{"formula": "HfC", "sg": "Fm3̄m", "case": "vacancy-mediated migration of titanium, Hf-site substitutional–vacancy pair, vacancy also on the Hf site", "xc": "r²SCAN", "remark": "not checked against measurements; a lower path may be missing; activation energies built on it missed their lab check", "3D migration barrier [eV]": 5.70, "highest transition-state energy among the impurity hops, referenced to the ground-state impurity–vacancy complex [eV]": 5.70}
{"formula": "ZrSiO₄", "sg": "I4₁/amd", "case": "aluminum-vacancy pair (Al_Si–V_O), charge 0, spin 1/2, about Cs symmetry, nucleus: O with 1 Al at 1.71 Å and 2 Zr at 2.12 to 2.14 Å, 1.71 Å from the atom with the most spin", "xc": "PBEsol on HSE06 geometries", "remark": "the sign means little, as η is near 1", "¹⁷O NQCC [MHz]": -2.13}
{"formula": "aqueous acid attack by H₃O⁺ on cluster-modeled TiO₂ (Ti(OH)₃-OTi(OH)₃) with hydrolytic Ti-O bond rupture", "case": "1 M etchant, +3 explicit H2O, hydrolytic cleavage", "xc": "r²SCAN-D4/SMD//B3LYP-D4", "remark": "this method missed its lab check; includes the metal's uptake of water; the metal may hold too few waters; forms with a further bridge, which can be much lower, were left out", "G(reactant complex) − G(separated reactants) at 25 °C [kJ/mol]": -14.6, "activation free energy ΔG‡ for breaking the Ti-O bond at 25 °C (referenced to infinitely separated reactants) [kJ/mol]": 34.9, "Gibbs free energy of the product complex relative to the separated reactants at 25 °C [kJ/mol]": 8.6}
{"formula": "ordered Ga₀.₈₇₅Al₀.₁₂₅As", "sg": "F4̄3m", "case": "gadolinium at the aluminum position (Gd_Al), atomically ordered alloy", "xc": "HSE06", "only stable charge state [e]": 0.00}